When CuTiS2 (Pm) is calculated with r2SCAN+rVV10, the volume is 16.6 A^3/atom.